Calculated properties

At the DFT-PBEsol level, tetragonal YCo2BGe [I4mm, tetragonal] shows a volume per atom of 13 A^3/atom.

According to HISS+SOC, Mo at the Ir position (Mo_Ir) in hexagonal Ir-Al compound IrAl3 [P63/mmc, hexagonal] (x_Mo = 25%) has a mean density of states in a window of roughly ±0.4 eV centred on EF of 0.169 states/eV per atom.

At the DFT-r2SCAN level, tetragonal Mg-Y-Sc compound Mg2Y3Sc [P4/mmm, tetragonal] shows a lattice parameter a of 3.714 Å and a c lattice constant of 12.31 Å.

At the SevenNet-0 (machine-learned potential) level, hexagonal scandium oxide (Sc3O) [P6322, hexagonal] shows a volume per atom of 17 A^3/atom.